Computed values

With SevenNet-l3i5 (machine-learned potential), we obtain for an Al substitutional on Ni in hexagonal Sr2NiCuSb2 (space group P-6m2, #187) (substituted fraction x = 1/4) an energy of substitution of -0.22 eV. With r2SCAN+SOC, we obtain for Al substituting for B in Ca3Pd9B2Ge (space group P-3m1) (1 in 4) an average DOS within approximately ±0.4 eV of the Fermi level of 0.318 states/eV per atom. Calculations on a Ge substitutional on Ga in cubic Co7Ga (space group Fm-3m, #225) (substituted fraction x = 1/4) with r2SCAN yield a unit-cell parameter a of 7.096 Å, an average of the 12 shortest interatomic distances from the doping site of 2.505 Å and a volumetric strain based on volume per atom of -0.151 %. Calculations on the neutral As vacancy (site 3 of 4) in monoclinic Ga6AlAs4Sb3 (space group Cm, #8) (supercell of 42 atoms) with r2SCAN yield an average displacement of first-nearest-neighbor atoms away from the defect site of -0.194 Å and a largest host-atom relaxation distance of 0.562 Å. Calculations on Ga substituting for Si in Sc2Ni2Si (space group Immm) (25% Ga) with r2SCAN yield an average DOS within approximately ±0.4 eV of the Fermi level of 0.691 states/eV per atom. Calculations on a Sn substitutional on In (site 4 of 5) in rhombohedral In5Ga2PSb6 (space group R3m, #160) (20% Sn doping) with B3LYP yield a theoretical HOMO-LUMO energy gap ΔE_HL of 0.000 eV. Calculations on tetragonal MgTiNi(1 0 0) (space group P4/nmm, #129) (film 7.5 angstroms in thickness) with PBEsol yield a theoretical VBM–CBM gap of 0.00 eV. Calculations on a slab cut parallel to the (101) plane of HfTiSi (with a thickness of about 10 Å, orientation given in the ordered crystal's own axes) with HSE06 yield a theoretical VBM–CBM gap of 0.00 eV.